DFT results

We ran r2SCAN meta-GGA on Hf3Zr3CoBi2 (P-62m) (-1% biaxial strain in the (0001) plane) and found that its lattice parameter a is 7.765 Å, its c is 3.683 Å, its mass density is 11.11 g cm⁻³, its average nearest-neighbour interatomic distance is 2.819 Å, its minimum first-shell coordination distance d_min of Bi is 3.017 Å and its maximum first-shell bond length around bismuth is 3.063 Å. When ZnTiN2 (I-42d) is calculated with DFT (PBEsol), the lattice parameter a is 4.553 Å, the c is 9.106 Å, the mass density is 4.971 g cm⁻³ and the average nearest-neighbour interatomic distance is 1.944 Å. We ran r2SCAN meta-GGA on Ta2Pt2SiGe (Pm) and found that its lattice parameter a is 4.208 Å, its b-axis length is 3.513 Å, its c is 6.541 Å, its mass density is 14.94 g cm⁻³, its average nearest-neighbour interatomic distance is 2.524 Å and its conventional unit cell angle β is 101.3 deg. We ran r2SCAN meta-GGA on PbTe (P63/mmc) (started as NiAs type) and found that its lattice parameter a is 4.545 Å, its c is 7.929 Å, its mass density is 7.840 g cm⁻³, its average nearest-neighbour interatomic distance is 3.288 Å and its minimum pair distance r_min around Pb sites is 3.288 Å. In the lab, PbTe (Fm-3m) shows a density of 8.2379 g/cm³ (single crystal, 303.2 K).